DFT results

When SrCa3Zr4N8 in C2/m, No. 12 is calculated with r²SCAN-L (remark: doubtful: it includes the strain energy of another functional's geometry), the E_f is -1.49 eV atom⁻¹.
We ran DFT-PBEsol on ZrRhGe in Pnma, No. 62 and found that its E_f is -1.00 eV atom⁻¹.
We ran r²SCAN+D3(BJ) on SrSnF6 in Fm-3m, No. 225 and found that its E_f is -3.33 eV atom⁻¹.
We ran DFT-PBEsol on Rb2ZrBr3Cl3 in Fmm2 and found that its E_f is -1.90 eV atom⁻¹.
When TaNb3AsP3 in C2, No. 5 is calculated with DFT-r2SCAN, the E_f is -0.99 eV atom⁻¹.
When SrCaHgP2 in Cmc21, No. 36 is calculated with DFT-HSE06, the E_f is -0.96 eV atom⁻¹.
When Fe6Co2PtNi in P4mm, No. 99 is calculated with DFT-r2SCAN (remark: doubtful: it includes the strain energy of another functional's geometry), the E_f is -0.14 eV atom⁻¹.
We ran MACE-MPA-0 (machine-learned potential) on PdAg2 in Pnma, No. 62 and found that its E_f is -0.02 eV atom⁻¹.
We ran DFT-HSE06 on ScPdCu in Cmcm, No. 63 (remark: doubtful: it includes the strain energy of another functional's geometry) and found that its E_f is -0.68 eV atom⁻¹.
When Na2Sb2Se3S in Pm, No. 6 is calculated with DFT-PBEsol, the E_f is -0.64 eV atom⁻¹.
We ran DFT (LDA) on BiSbSe2Te in R3m, No. 160 (remark: doubtful: it includes the strain energy of another functional's geometry) and found that its E_f is -0.21 eV atom⁻¹.
When Ag2Al2S2TeSe in P1, No. 1 is calculated with PET-OMat-S (machine-learned potential), the E_f is -0.61 eV atom⁻¹.
When Y8CoAgAu in Cm is calculated with MS-B86bl, the E_f is -0.26 eV atom⁻¹.
We ran DFT-r2SCAN on RaI2Br2 in P1 and found that its E_f is -1.53 eV atom⁻¹.
When Hf2Zr3S7Se3 in Cm, No. 8 is calculated with rVV10, the E_f is -1.58 eV atom⁻¹.
We ran DFT-PBEsol on LaYAgAl in P4mm, No. 99 and found that its E_f is -0.35 eV atom⁻¹.
We ran r²SCAN+SOC on BaMgAuAg in R3m, No. 160 (remark: doubtful: it includes the strain energy of another functional's geometry) and found that its E_f is -0.49 eV atom⁻¹.
When Ti4MnAu3 in P4/mmm, No. 123 is calculated with DFT-PBEsol, the E_f is -0.41 eV atom⁻¹.
When IrCoRhAl4 in Amm2, No. 38 is calculated with DFT-HSE06, the E_f is -0.82 eV atom⁻¹.
We ran OFR2 on Nb2Ir2In in P4/mbm, No. 127 (remark: doubtful: it includes the strain energy of another functional's geometry) and found that its E_f is -0.44 eV atom⁻¹.
When Ca2Pd2In3 in C2/m, No. 12 is calculated with DFT-r2SCAN, the E_f is -0.70 eV atom⁻¹.
When V18Cu2NiP3 in P3, No. 143 is calculated with DFT-r2SCAN, the E_f is -0.35 eV atom⁻¹.
We ran MACE-MPA-0 (machine-learned potential) on Y4Co4InGa in C2 and found that its E_f is -0.35 eV atom⁻¹.
When CuAg3Pb2Te6 in P1, No. 1 is calculated with AM05 (remark: doubtful: it includes the strain energy of another functional's geometry), the E_f is 0.08 eV atom⁻¹.